Simulation summary

initially bare ZrN(100), after replacing 1.2 N per nm² by 3 F each, 0.84 nm² cell / rev-vdW-DF2//r²SCAN+rVV10 / φ 3.88 eV / work function change relative to the unmodified surface 1.16 eV
titanium (P6_3/mmc), unsupported (10-10) film with a thickness of 1.27 nm, made, 10-atomic-layer slab, Ti-terminated on both sides with an unrelaxed first interlayer spacing of 0.85 Å / RPBE on rescaled r²SCAN geometries (remark: this method missed its lab check on elements' work functions) / electron work function 3.75 eV
initially bare NiSi(010), in the setting Pnma, whose b is the shortest axis, after adsorbing 28.3 F per nm², 1.13 nm² cell / rev-vdW-DF2//r²SCAN+rVV10 (remark: a rebuilt layer, which a real surface needn't reach; the starting surface has a lower form) / φ 6.48 eV / work function change relative to the unmodified surface 1.61 eV
tantalum mononitride (Fm-3m), unsupported (110) film with a thickness of 0.47 nm, made, 3-atomic-layer-thick film / RPBE on rescaled r²SCAN geometries (remark: this method missed its lab check on elements' work functions) / electron work function 4.21 eV